DFT results

Crystal  Symmetry  System  Functional  Remark  Calculated band-gap energy [eV]
Al$_2$GaP$_3$  I-4m2  -1.2% uniaxial strain along [001]  DFT-HSE06  -  2.19
Cu$_3$SrO$_4$  Cmmm  -  DFT-HSE06  doubtful  2.65
Pd4Sn  P2/m  -  DFT-HSE06  -  0.00
SnZn$_2$SiP$_4$  I-4  -  GW (G0W0 from HSE06)  -  2.20
RbCsS  F-43m  -  DFT-PBEsol  -  1.97
Pb$_4$STe$_3$  R3m  -  DFT-HSE06  -  1.05
Al$_4$GaP$_5$  I-4m2  on the lattice of GaAl4As5  HSEsol  -  2.35
AuAg$_2$Na$_3$F$_6$  C2/m  -0.8% biaxial strain in the (001) plane  r2SCAN+D3(BJ)-ATM  -  2.35